First-principles data

compound  case  functional  remark  smallest bond length d(Ta–H) [Å]  Ta-H bond length (max) [Å]  minimum bond distance r<sub>min</sub>(Ta–Ta) [Å]  Ta-Ta bond length (max) [Å]  minimum substrate–adsorbate bond length d(Ta–Si) [Å]  longest Ta–Si bond length to the adsorbate [Å]
pristine Ta(110)  surface Ta atom (bonded to 2 H and 10 Ta, and to 2 Si of the adsorbate; 0.1 Å above the adsorbate-free surface's top heavy atom) beside reacted Si2H6 (split into H2Si2 (on Ta) and 4 × H (on Ta)), coverage 0.81 per nm²  r²SCAN+rVV10  other products may be lower  1.99  2.01  2.81  3.62  2.57  2.81